Computed values

1. AlTaO4 [P-4m2]: GW (G0W0 from PBE) theoretical minimum vertical band gap 4.484 eV
2. Ta4VC5 [R-3m], +1% biaxial strain in the (0001) plane: optB88-vdW theoretical E$_{gap}$ 0.00 eV
3. trigonal ordered ZnS$_{0.5}$Se$_{0.5}$ [P3m1, #156], +3% (0001) biaxial strain: revPBE+D3 elastic strain energy 14.99 meV/atom, mean in-plane stress (negative in compression) 3.928 GPa
4. MnAu [Pm-3m]: LDA (remark: not the ground state) average volume per atom 15.1 Å^3/atom